Tungsten replacing aluminum in w-aluminum nitride (charge +2, spin 1/2, about Cs symmetry, nucleus: Al with 4 N at 1.86 to 1.94 Å, 3.08 Å from the atom with the most spin) was studied in HSE06, where its e²qQ/h of ²⁷Al equals 8.57 MHz, its asymmetry parameter η equals 0.52, its spin-up minus spin-down electron count in the atom's Voronoi cell equals 0.011 electrons, its s-projected spin magnetization within the atom's PAW sphere equals 0.004 electrons, its p-orbital spin population in the atom's PAW sphere equals 0.004 electrons and its atomic d spin population ρd (PAW sphere) equals 0.002 electrons.

Within DD-PBE0 on HSE06 geometries, carbon replacing aluminum neighboring gallium replacing aluminum in sapphire (alumina) (charge +3, spin 1, about C1 symmetry, nucleus: Al with 6 O at 1.83 to 2.00 Å, 3.26 Å from the atom with the most spin) (remark: the sign means little, as η is near 1) is found to have an e²qQ/h of ²⁷Al of -2.85 MHz.